DFT results

amorphous form of InGaZnO4, In atom (bonded to 5 O; 3.02 Å from the defect) at interstitial H (charge -1; as a hydroxyl; nearest metals Ga at 2.2 Å, Ga at 2.5 Å, Ga at 2.7 Å, Zn at 2.8 Å and In at 3.0 Å) by HSE06 on r²SCAN geometries (remark: such values missed their lab check, which had only other elements; a learned potential made the glass; metals trap two of the electrons, and in HSE06 such forms are almost never as stable as charge +1; includes a lasting rearrangement of the glass) => quadrupole coupling C_Q of ¹¹⁵In 238 MHz